With HSE06, we obtain for an O atom (bonded to 2 Si at 1.58 to 1.60 Å with an angle of 164°; 5.9 Å into the amorphous SiO2 from the interface) in a stack of amorphous SiO₂ with an amorphous HfO₂ overlayer (model #2) (remark: one small model of the interface) a ground-state O partial charge from intrinsic atomic orbitals of -0.92 e.
With HSE06, we obtain for an O atom (bonded to 1 H at 0.98 Å and 2 Si at 1.77 to 1.78 Å; bonded to the added H; 4.8 Å into the amorphous SiO2 from the interface) at interstitial H (charge +1; 5.4 Å into the amorphous SiO2 from the interface) in a stack of model 2 of the SiO₂/Si(001) interface (remark: one small model of the interface) a ground-state O partial charge from intrinsic atomic orbitals of -0.75 e.